compound & case & theory & remark & result \\
\hline
H adatom on C-precovered, Al-terminated Al$_{3}$Ti(110) (11.4 C/nm²) & simulation cell of 1.4 nm² in the surface plane & rev-vdW-DF2 & the surface itself rearranges; may include a further rebuilding of the surface & adsorption-induced work function change -0.05 eV; maximum harmonic vibrational wavenumber of the adsorbate 1254 cm^-1 \\
Si(100)-2×1 with both atoms of every dimer capped by a single H & reaction Si-H* + Fe(iPr-amd)2 → Si-Fe(iPr-amd)* + HiPr-amd (ligand exchange on a hydrogen-ended surface; iPr-amd = N,N'-diisopropylacetamidinato), 1.18 nm² slab cell & r2SCAN+rVV10 & - & length of the newly formed Fe-Si bond in the product 2.39 Å \\